The model's 4 O atoms bonded to four Al in the amorphous Al2O3 in a stack of o-Hf$_{0.5}$Zr$_{0.5}$O$_{2}$(100)/a-Al$_{2}$O$_{3}$ heterostructure was studied in PBEsol on HSE06 geometries (remark: atoms' shifts narrowly missed their lab check; one small model of the interface; the alloy is an ordered stand-in; includes this model's interface dipole), where its mean initial-state O 1s binding-energy shift (relative to the mean line inside the orthorhombic Hf0.5Zr0.5O2) equals -0.08 eV, its lowest initial-state O 1s binding-energy shift (relative to the mean line inside the orthorhombic Hf0.5Zr0.5O2) equals -0.38 eV and its highest initial-state O 1s binding-energy shift (relative to the mean line inside the orthorhombic Hf0.5Zr0.5O2) equals 0.22 eV. The 13 non-hydroxyl O atoms (those within 4 Å of the defect) at interstitial H (charge +1; as a hydroxyl; nearest metals In at 2.3 Å, Zn at 2.5 Å, In at 2.6 Å, In at 2.6 Å and In at 2.9 Å) in amorphous In-Zn oxide (In:Zn = 1:1) was studied in r2SCAN (remark: not checked against measurements; a learned potential made the glass; without the cell's charged background, about 0.2 eV higher per unit of positive charge), where its average initial-state O 1s core-level binding energy shift relative to the same atoms in the defect-free structure equals 0.08 eV.